First-principles data

r2SCAN-L run on Ca2Ga4SO7 (R3m) finished: hole eff. mass (directional harmonic avg.) = 0.914 mₑ
HSE06 run on Ba2CrVSO5 (I4mm) (remark: not the ground state) finished: hole eff. mass (directional harmonic avg.) = 0.602 mₑ, largest local spin magnetic moment μ_spin = 2.705 μ_B